{"formula": "YRh4Ga6", "sg": "P-6m2, No. 187", "case": "Pd(Rh) defect (9-fold site), 1-in-12 replacement", "xc": "r²SCAN", "a-axis length [Å]": 7.361, "lattice parameter c [Å]": 3.788, "average distance from the dopant site to its 9 nearest neighbors [Å]": 2.636, "atomic volume change ΔΩ/Ω_0 [%]": 0.257}